{"formula": "LaSAt", "sg": "R-3m", "xc": "r²SCAN + SOC", "spin splitting ΔEVB [meV]": 0.00, "α (VB spin splitting) [eV Å]": 0.00, "spin-splitting energy ΔE (CB) [meV]": 0.00, "k-linear conduction-band spin-splitting coefficient [eV Å]": 0.00}
{"formula": "praseodymium ruthenium phosphide PrRu₂P₂", "sg": "I4/mmm, No. 139", "xc": "r²SCAN", "Re(ε) at 633 nm": 5.6, "absorptive part ε2 of the complex permittivity for 633 nm light": 12}
{"formula": "CuAl(SO₄)₂Cl·14H₂O", "sg": "P-1, No. 2", "xc": "r²SCAN+U+rVV10", "⟨q_Bader⟩(Cu) [e]": 1.38, "⟨q_Bader⟩(Al) [e]": 2.62, "⟨q_Bader⟩(H) [e]": 0.65, "⟨q_Bader⟩(S) [e]": 4.08, "⟨q_Bader⟩(Cl) [e]": -0.74, "⟨q_Bader⟩(O) [e]": -1.35}
{"formula": "NH₄CuPO₄·H₂O", "sg": "Pmn2₁, No. 31", "xc": "r²SCAN + SOC", "magnetization due to electron spin [T]": 0.10}
{"formula": "potassium copper gold antimonide K₄CuAuSb₂", "sg": "C2/m, No. 12", "xc": "r²SCAN+rVV10", "mean Bader atomic volume of potassium [Å^3]": 23.7, "mean Bader atomic volume of copper [Å^3]": 26.7, "mean Bader atomic volume of gold [Å^3]": 37.5, "mean Bader atomic volume of antimony [Å^3]": 48.7}
{"formula": "K2Cu3(SeO3)4", "sg": "P-1", "xc": "r²SCAN", "mh* (21° from a) [mₑ]": 16, "effective mass of holes at an angle of 6° to [101] [mₑ]": 29}
{"formula": "Fe3Sn7", "sg": "Im-3m", "xc": "r²SCAN", "shear modulus [GPa]": 26.6, "modulus of elasticity [GPa]": 69.3, "Poisson's ratio σ": 0.30, "ρ [g/cm^3]": 7.90, "bulk modulus [GPa]": 58.9, "universal elastic anisotropy (AU)": 1.3}
{"formula": "K₃Sn(HF₂)F₆", "sg": "C2/c, No. 15", "xc": "r²SCAN shifted to the HSE06 gap", "direct absorption onset at α = 1 μm⁻¹ [eV]": 8.24, "calculated blueshift of the absorption onset from the bandgap [eV]": 0.43, "direct absorption onset at α = 10 μm⁻¹ [eV]": 8.80, "coefficient of direct absorption for 589 nm light [per μm]": 0.00, "photovoltaic efficiency limit of a 0.5 μm film from direct optical transitions [%]": 0.0}
{"formula": "intermetallic Sr₃ZnAl₄", "sg": "Pmmn, No. 59", "xc": "r²SCAN", "3d orbital population per Zn atom (occupied states)": 10, "normalized first moment of the occupied Zn 3d projected density of states about EF [eV]": -7.55, "3p orbital population per Al atom (occupied states)": 2.8, "normalized first moment of the occupied Al 3p projected density of states about EF [eV]": -2.11}
{"formula": "ordered ZnGa₀.₅Al₂.₅", "sg": "Cmcm, No. 63", "xc": "r²SCAN", "bare plasma frequency ωpl [eV]": 7.45, "r.m.s. Fermi speed [×10⁵ m/s]": 10.5, "figure of merit ρ0λ [×10⁻¹⁶ Ω m²]": 9.92, "plasma frequency along the direction where it is lowest [eV]": 6.68, "largest intraband plasma frequency [eV]": 8.01, "best-axis ρλ [×10⁻¹⁶ Ω m²]": 8.55}
{"formula": "Ca2AgPuO6", "sg": "C2/m", "xc": "r²SCAN", "effective electron mass at 14° to the c direction [mₑ]": 3.2, "electron effective mass along the b axis [mₑ]": 12, "electron effective mass m* along a direction tilted 14° from the reciprocal axis a* [mₑ]": 16}
{"formula": "intermetallic Pd₅Pt₆Al", "sg": "Cmmm, No. 65", "xc": "r²SCAN", "net μ_spin (SOC) [μB per formula unit]": 0.00}
{"formula": "MnCoNiGe", "sg": "F-43m", "xc": "r²SCAN", "absorption cross section per unit volume of a small sphere in water from 400 to 700 nm [μm²/μm³]": 12, "absorption cross section per unit volume of a small sphere in water from 700 to 1350 nm [μm²/μm³]": 10}
{"formula": "calcium aluminum tin oxide Ca₂Al₂Sn₂O₉", "sg": "Pbcn, No. 60", "xc": "r²SCAN", "3p orbital population per Al atom (occupied states)": 0.7, "barycentre of the filled part of the Al 3p band referenced to the valence band edge Ev [eV]": -2.96, "5s orbital population per Sn atom (occupied states)": 0.7, "barycentre of the filled part of the Sn 5s band referenced to the valence band edge Ev [eV]": -6.00, "5p orbital population per Sn atom (occupied states)": 0.9, "barycentre of the filled part of the Sn 5p band referenced to the valence band edge Ev [eV]": -3.35}
{"formula": "SrAs₂Se₄", "sg": "P1, No. 1", "xc": "r²SCAN + SOC", "spin splitting ΔEVB [meV]": 64, "spin-splitting energy ΔE (CB) [meV]": 18}
{"formula": "C6H7N3O2", "sg": "P21/c", "xc": "r²SCAN+rVV10 shifted to the HSE06 gap", "direct absorption onset at α = 1 μm⁻¹ [eV]": 2.83, "calculated blueshift of the absorption onset from the bandgap [eV]": 0.06, "direct absorption onset at α = 10 μm⁻¹ [eV]": 2.93, "coefficient of direct absorption for 589 nm light [per μm]": 0.00, "photovoltaic efficiency limit of a 0.5 μm film from direct optical transitions [%]": 6.5}